Task: estimate the r2SCAN+U result for SrV8O20 (space group P2).
Answer: magnetization M 0.00 Bohr magnetons per atom